Simulation summary

AM05 run on Mo3HfCN3 (P4mm), on the lattice of Ti3HfCN3 finished: near-Fermi-level density of states (DOS, window half-width ≈ 0.2 eV) = 0.547 states/eV per atom
DFT (PBEsol) run on KLaO6Sn2 (C2/m, monoclinic) finished: ⟨ε_∞⟩ = 3.463, orientationally averaged refractive index in the long-wavelength limit = 1.861
TASK run on Fe2CoNi (F222) finished: near-Fermi-level density of states (DOS, window half-width ≈ 0.4 eV) = 0.682 states/eV per atom, spin polarization P close to the Fermi level = -66.29 %, largest on-site spin moment = 2.965 μ_B
PET-OMat-S (machine-learned potential) run on GaInO4Zn (Imma, orthorhombic) finished: cell volume per atom = 12 A^3/atom
DFT (PBEsol) run on Br5CsMgRb2 (Immm, orthorhombic), ε_biax = +0.75% in the (100) plane finished: cell volume per atom = 36 A^3/atom
MACE-MPA-0 (machine-learned potential) run on LuScTa2O8 (C2) finished: lowest zone-centre optic mode frequency (negative when imaginary) = 101.3 cm⁻¹
PET-OMAD-S (machine-learned potential) run on K2ZnGeCl6 (R3), +1.5% biaxial strain in the (10-10) plane finished: E_strained − E_unstrained = 0.405 meV/atom, mean in-plane stress (negative in compression) = 0.169 GPa
MS0 run on PdTeSe (Pmn21) finished: cell volume per atom = 23 A^3/atom
hybrid DFT (HSE06) run on AlNi2Pd (P4/mmm, tetragonal), under uniaxial strain of -1.5% in the [001] direction, other dimensions fixed finished: near-Fermi-level density of states (DOS, window half-width ≈ 0.2 eV) = 0.233 states/eV per atom, spin polarization P close to the Fermi level = 3.32 %, largest on-site spin moment = 0.760 μ_B, E_strained − E_unstrained = 2.044 meV/atom, uniaxial stress σ (positive in tension) = -3.467 GPa
hybrid DFT (HSE06) run on CuLi5O4 (C2/m, monoclinic) finished: formation enthalpy = -1.6 eV/atom
DFT (r2SCAN) run on Cs3S3Sb (R3m, rhombohedral) (remark: doubtful) finished: hole effective mass m_h* harmonically averaged over directions = 2.747 m0
hybrid DFT (HSE06) run on Cu2GaMn (P4/mmm, tetragonal) (remark: not the ground state; doubtful: it relaxed to a cell whose proportions differ from the given one's by over 8%) finished: cell volume per atom = 14 A^3/atom